B (11-20) [R-3m] deposited on AlF3 (11-20) [R-3c] / r²SCAN+rVV10 / W_sep: 1.83 J/m^2 / minimum distance across the interface d_min: 1.47 angstrom / interface dipole potential step ΔV: -1.62 eV
AlF3 (01−12) with an Al (001) overlayer / r²SCAN+rVV10 (remark: this method failed a lab check: a work of adhesion's change between two substrates) / W_sep: 0.38 J/m^2 / adhesion work (no more than twice the surface energy of the metal): 0.38 J/m^2 / Young–Dupré contact angle: 133 degrees
R-3m CdCN2(01-12) on Pnma NaMgF3(010) / r²SCAN+rVV10 / W_sep: 0.71 J/m^2 / minimum distance across the interface d_min: 2.23 angstrom / interface dipole potential step ΔV: -0.05 eV
Cmcm Sr2Ta2O7(010) on F-43m InP(100) / r²SCAN+rVV10 / W_sep: 0.73 J/m^2 / minimum distance across the interface d_min: 2.26 angstrom / interface dipole potential step ΔV: -0.34 eV